First-principles data

r2SCAN predicts that CuZr6Sb2 (P-62m) has an average interband ε₂ between 800 and 2500 nm of 30. r2SCAN predicts that SnNbHf (I4mm) has an average interband ε₂ between 800 and 2500 nm of 33. r2SCAN gives RuY3Ge3 (C2/m) an average interband ε₂ between 800 and 2500 nm of 27. r2SCAN gives AlPd5Sc2 (Pbam) an average interband ε₂ between 800 and 2500 nm of 30. r2SCAN gives Ga3Rh4Mg2 (C2/m) an average interband ε₂ between 800 and 2500 nm of 23. r²SCAN+rVV10 predicts that CaInBi (Pnma) has an average interband ε₂ between 800 and 2500 nm of 21. r2SCAN gives CeLaSi (I4/mmm) an average interband ε₂ between 800 and 2500 nm of 34. r2SCAN gives Pt2FeZr (P4/mmm) an average interband ε₂ between 800 and 2500 nm of 24. r2SCAN gives Y4Ni3Ge8 (Pmm2) an average interband ε₂ between 800 and 2500 nm of 25. r2SCAN predicts that Pt4Pd3Fe (I4/mmm) has an average interband ε₂ between 800 and 2500 nm of 70. r2SCAN gives CuPt2Fe (I4/mmm) an average interband ε₂ between 800 and 2500 nm of 24. r2SCAN gives Hf4NSe5 (C2/m) an average interband ε₂ between 800 and 2500 nm of 5.0. r2SCAN gives Nb5S4 (I4/m) an average interband ε₂ between 800 and 2500 nm of 36. r2SCAN gives Hf3Pd2Al7 (R-3m) an average interband ε₂ between 800 and 2500 nm of 30. r2SCAN predicts that PbAgDy (P6_3mc) has an average interband ε₂ between 800 and 2500 nm of 16. r2SCAN gives InCuPd4P (P4/mmm) an average interband ε₂ between 800 and 2500 nm of 31. r2SCAN predicts that Ni2BaN4 (Cmmm) has an average interband ε₂ between 800 and 2500 nm of 6.9. r2SCAN predicts that Pd12GeBi3 (P4/mmm) has an average interband ε₂ between 800 and 2500 nm of 29. r2SCAN predicts that Sn2AgBa (Cmcm) has an average interband ε₂ between 800 and 2500 nm of 18. r2SCAN predicts that NiZrHfSi2 (C2/m) has an average interband ε₂ between 800 and 2500 nm of 29. r2SCAN predicts that Mo3RhB3 (Cmcm) has an average interband ε₂ between 800 and 2500 nm of 56. r2SCAN gives Hf3Fe2In3 (P-62m) an average interband ε₂ between 800 and 2500 nm of 37. r2SCAN predicts that Pt2BaGe2 (C2/c) has an average interband ε₂ between 800 and 2500 nm of 25. r2SCAN gives Ga3Ir4Mg (R-3m) an average interband ε₂ between 800 and 2500 nm of 18.